ordered Zn0.5Cd0.5SnO3 [R3] | DFT-PBEsol | E_form: -1.55 eV atom⁻¹
ordered Sn0.0625Ge0.75Si0.1875 [Pm] | DFT (LDA) | E_form: 0.03 eV atom⁻¹
CrFeSi2 [Fm-3m] | DFT-PBEsol | E_form: -0.34 eV atom⁻¹
ordered AlP0.875As0.125 [Fmm2] | PET-OMAD-S+D3(BJ) (machine-learned potential) | E_form: -0.49 eV atom⁻¹
TaW3Se8 [Imm2] | rev-vdW-DF2 | E_form: -0.61 eV atom⁻¹
FeSi2Ta2 [P4/mbm] | DFT-HSE06 (remark: doubtful: it includes the strain energy of another functional's geometry) | E_form: -0.27 eV atom⁻¹
ordered LuSc1.5Ga0.5N3 [Pm] | DFT-PBEsol | E_form: -1.67 eV atom⁻¹
Cr6InSi [Pm-3] | DFT-r2SCAN | E_form: 0.25 eV atom⁻¹
C4H6N2S3 [P21/c] | r2SCAN+D3(BJ) (remark: doubtful: the cell isn't fully relaxed) | E_form: -0.03 eV atom⁻¹
In6Zr [Fm-3m] | DFT-HSE06 | E_form: -0.14 eV atom⁻¹
B4VW [Pmma] | DFT-r2SCAN | E_form: -0.40 eV atom⁻¹
CN2TaW2 [P3m1] | DFT (LDA) (remark: doubtful: it includes the strain energy of another functional's geometry) | E_form: -0.88 eV atom⁻¹
Ni7PdSi8 [Cm] | revTPSS (remark: doubtful: it includes the strain energy of another functional's geometry) | E_form: -0.56 eV atom⁻¹
BeSe3SnZn [P3m1] | WC (remark: doubtful: it includes the strain energy of another functional's geometry) | E_form: -0.39 eV atom⁻¹
Cu2GeS2Te2Zn [C2] | DFT-PBEsol | E_form: -0.28 eV atom⁻¹
Ir2MgPb2 [Pmmn] | DFT-HSE06 (remark: doubtful: it includes the strain energy of another functional's geometry) | E_form: -0.06 eV atom⁻¹